Calculated properties

Compound; Symmetry; System; Functional; Volume [Å³/atom]
MgSnO2; I4mm; -0.5% biaxial strain in the (100) plane; LDA; 16.4